NaAuZn2Sn [I4mm], on the lattice of SrAuZn2Sn
functional: r²SCAN
average DOS within approximately ±0.2 eV of the Fermi level: 0.361 states/eV per atom

calcium mercury oxide (Ca$_{2}$HgO$_{3}$) [R$\bar{3}$m, rhombohedral]
functional: r²SCAN
remark: without LO-TO splitting
highest phonon wavenumber at q = 0 (without LO–TO splitting): 682 cm-1

intermetallic CuPt$_{4}$ [I4/m, tetragonal]
functional: MEAM (force field)
V/N: 14.5 Å³/atom

Al1 Cs1 H6 Li1 Rb1 [P3m1, trigonal]
functional: GGA-PBEsol
static dielectric constant κ: 8.0